Compound, Space group, System, Method, Remark, Result
"H abstraction from adsorbed AlH2Cp, giving adsorbed AlHCp and adsorbed H, on Al/Ru-terminated RuAl(110)", -, -, RPBE//rev-vdW-DF2, "this method puts whole depositions too far uphill; an adsorbate's ring lies on the surface, and has nearly left its metal", "reaction energy relative to isolated adsorbed species, without coadsorbate interactions 0.10 eV"
cubic elemental rhodium (Rh), Fm-3m, "complex of two manganese atoms replacing two rhodium atoms, 108-site supercell, 4.65 Å apart, on lattice sites 4.66 Å apart, sharing 2 host neighbours, antiparallel moments", r2SCAN, "not checked against measurements; this functional magnetizes the host in some of these cells, perhaps spuriously", E(parallel) − E(this state) 0.026 eV